Compound & Space group & Theory & Average distance between P and its 2 nearest neighbours [Å] \\
\hline
Mg$_2$AsP$_3$ & C2 & HSE06 & 2.251 \\